{"compound": "amorphous indium gallium zinc oxide with an atomic ratio of In:Ga:Zn = 3:1:2", "system": "In atom (neighbours O at 2.16, 2.18, 2.20, 2.20, 2.22 and 2.30 Å; nearest metal In at 3.18 Å; 5.02 Å from the defect) at an O vacancy with one H 3.6 Å away (charge 0; as H on metal; the missing O was bonded to 3 In and 1 Ga; the metals nearest to the vacant site are Zn at 1.7 Å, Ga at 1.8 Å, In at 2.5 Å, Zn at 2.9 Å and Zn at 3.5 Å)", "method": "HSE06 on r2SCAN geometries", "remark": "not checked against measurements; a learned potential made the glass; this method's Ga and In couplings were 30 to 70% too small in two measured radicals; the isotropic part lacks core polarization; this form is never the stable one in HSE06", "isotropic ¹¹⁵In hyperfine coupling [MHz]": 161, "principal ¹¹⁵In hyperfine value (smallest in size) [MHz]": 156, "principal ¹¹⁵In hyperfine value (middle in size) [MHz]": 156, "principal ¹¹⁵In hyperfine value (largest in size) [MHz]": 171}
{"compound": "a-In-Zn-O (cation ratio In:Zn = 1:5)", "system": "In atom (neighbours O at 2.13, 2.14, 2.15 and 2.20 Å; nearest metal Zn at 2.98 Å; 2.73 Å from the defect) with the most spin in its sphere at an O vacancy holding one H (charge 0; as H on metal; the missing O was bonded to 1 In and 3 Zn; nearest metals Zn at 1.9 Å, Zn at 2.2 Å, Zn at 2.2 Å, In at 2.7 Å and Zn at 3.1 Å)", "method": "HSE06 on r2SCAN geometries", "remark": "not checked against measurements; a learned potential made the glass; it may ionize in a larger cell; this method's Ga and In couplings were 30 to 70% too small in two measured radicals; the isotropic part lacks core polarization; this form is never the stable one in HSE06", "isotropic ¹¹⁵In hyperfine coupling [MHz]": 2645, "principal ¹¹⁵In hyperfine value (smallest in size) [MHz]": 2573, "principal ¹¹⁵In hyperfine value (middle in size) [MHz]": 2574, "principal ¹¹⁵In hyperfine value (largest in size) [MHz]": 2788}
{"compound": "amorphous indium gallium zinc oxide with an atomic ratio of In:Ga:Zn = 3:2:1", "system": "metal with the most spin at an O vacancy holding one H (charge 0; with one electron trapped on metals)", "method": "r²SCAN", "remark": "not checked against measurements; a learned potential made the glass; this method's Ga and In couplings were 30 to 70% too small in two measured radicals; the isotropic part lacks core polarization; such forms are almost never the stable ones; most sites may ionize in a larger cell; some sites have a separate and much higher structure than the next lower charge's", "isotropic ¹¹⁵In hyperfine coupling (mean over 8 sites where that is In) [MHz]": 3005, "isotropic ¹¹⁵In hyperfine coupling (lowest of 8 sites where that is In) [MHz]": 1551, "isotropic ¹¹⁵In hyperfine coupling (highest of 8 sites where that is In) [MHz]": 5119, "scatter (1σ) of the isotropic ¹¹⁵In hyperfine coupling (over 8 sites where that is In) [MHz]": 1262}
{"compound": "amorphous In-Ga-Zn oxide (In:Ga:Zn = 4:2:3)", "system": "In atom (neighbours O at 2.00, 2.11, 2.23 and 2.38 Å; H at 2.08 Å; nearest metal Zn at 2.88 Å; 2.03 Å from the defect) at an O vacancy holding one H (charge 0; as H on metal; the missing O was bonded to 3 In; nearest metals In at 2.0 Å, In at 2.0 Å, In at 2.3 Å, Zn at 2.8 Å and Zn at 3.0 Å)", "method": "r²SCAN", "remark": "not checked against measurements; a learned potential made the glass; it may ionize in a larger cell; this method's Ga and In couplings were 30 to 70% too small in two measured radicals; the isotropic part lacks core polarization; this form is never the stable one in HSE06", "isotropic ¹¹⁵In hyperfine coupling [MHz]": 302, "principal ¹¹⁵In hyperfine value (smallest in size) [MHz]": 263, "principal ¹¹⁵In hyperfine value (middle in size) [MHz]": 274, "principal ¹¹⁵In hyperfine value (largest in size) [MHz]": 370}